First-principles data

r²SCAN on r²SCAN+rVV10 geometries gives a surface O atom (bonded to 2 Hf, and to Al of the adsorbate; 0.1 Å below the adsorbate-free surface's top heavy atom; one of 2 alike) beside intact adsorbed AlCl3 on clean monoclinic HfO2(001) slab (areal coverage of 0.95 per square nanometer) (remark: the surface is metastable, as it has a lower form; at best metastable, as a reacted form is lower) a Bader charge of O (ground state) of -1.46 e, a Bader charge of O (with the core hole, counting its charge) of -0.86 e and a range of the initial-state O 1s shifts over the like atoms (highest less lowest) of 0.11 eV.

r2SCAN meta-GGA gives Ti_Zr-V_O in monoclinic O2Zr (+2 charge state, on the oxygen site with 3 zirconium neighbors between 2.05 and 2.16 Å) a Bader charge of O (one atom 1.9 Å from the defect's centre) of -1.28 e, a Bader charge of O (one atom 2.0 Å from the defect's centre) of -1.23 e, a Bader charge of O (one atom 2.2 Å from the defect's centre) of -1.31 e, a Bader charge of O (one atom 2.4 Å from the defect's centre) of -1.33 e, a Bader charge of Zr (one atom 2.8 Å from the defect's centre) of 2.64 e and a Bader charge of O (mean over 2 atoms 2.9 Å from the defect's centre) of -1.29 e.

r²SCAN on r²SCAN+rVV10 geometries gives an O atom (in C4FeO4; bonded to C; O-C 1.14 Å; one of 2 alike) of the adsorbed product of the step Fe(CO)5 → Fe(CO)4* + CO on α-cristobalite SiO2(101) with 4.9 single silanols per nm² (coverage 0.61 per nm²) (remark: the product may have lower forms) a Bader charge of O (ground state) of -1.12 e and a range of the initial-state O 1s shifts over the like atoms (highest less lowest) of 0.18 eV.

r²SCAN on r²SCAN+rVV10 geometries predicts that an O atom (bonded to C and Ti; accepting 2 H bonds from O; one of 4 alike) of intact adsorbed Ti(OMe)4 on hydroxylated α-Al2O3(0001), with 15.3 bridging OH per nm² (coverage 0.73 per nm²) has a Bader charge of O (ground state) of -1.18 e, a Bader charge of O (with the core hole, counting its charge) of -0.71 e, an adsorbate's gain of Bader electrons with the core hole (which overstates the charge transfer) of 0.11 and a range of the initial-state O 1s shifts over the like atoms (highest less lowest) of 0.22 eV.